Crystal	System	observed	Functional	Density [g cm⁻³]	E_coh [eV per atom]	DOS at E_F [per eV per atom]
fcc iridium	no spin	Ir (fcc, Fm-3m): density = 22.4 g/cm³ (293 K), cohesive energy = 6.94 eV per atom	r2SCAN	22.47	7.12	0.873